clean Mo(110) surface, reaction Hf(MeCp)2Me(OMe) → Hf(MeCp)2(OMe)* + Me* (Hf(MeCp)2Me(OMe) = methoxo(methyl)bis(methylcyclopentadienyl)hafnium), surface cell area 1.12 nm²
functional: RPBE//r2SCAN+rVV10
remark: not checked against measurements
reaction energy (from the separated reactants to the adsorbed products, with the surface annealed): -0.06 eV

the reaction SiH3* → SiH2* + H* on Si-terminated CoSi2(111)
functional: r2SCAN+rVV10//rev-vdW-DF2
remark: not checked against measurements
reaction energy (each species adsorbed separately): -0.46 eV

clean Ru(0001) surface, reaction C4H10O3P* + H2O → BuPO3H2 + OH* at a full inhibitor layer of butylphosphonic acid (bound by BuPO3H2 → PC4H10O3* + ½ H2; 5.7 per nm²), surface cell area 1.57 nm²
functional: rev-vdW-DF2//r2SCAN+rVV10
remark: r2SCAN+rVV10 missed its lab check on layers' densities and losses; other bonds change too
reaction energy (from the separated reactants to the adsorbed products): 0.89 eV
reaction energy (from the separated reactants to the separated products): 1.11 eV
desorption energy of the gaseous product: 0.22 eV

a-Al2O3 with a surface OH coverage of 7.2 per nm², reaction pyrrole → NC4H4* + H* (by N-H scission), surface cell area 1.11 nm²
functional: optB88-vdW//r2SCAN+rVV10
remark: not checked against measurements; one patch of a glass that a learned potential made; the slab has a lower form
reaction energy (from the separated reactants to the adsorbed products): 0.46 eV